Calculations on Sc4Cu3 (space group R-3m) (on the lattice of Sc4Ir3) with r²SCAN yield a ρ(300 K) of 53.2 μΩ·cm.
With r²SCAN, we obtain for orthorhombic CaLaIrGa (space group No. 38) a ρ(300 K) of 58.6 μΩ·cm.
With r²SCAN, we obtain for orthorhombic TaW₄Ti (space group No. 35) a ρ(300 K) of 26.2 μΩ·cm.
Calculations on La2Ir2Ni (space group Immm) with r²SCAN yield a ρ(300 K) of 38.9 μΩ·cm.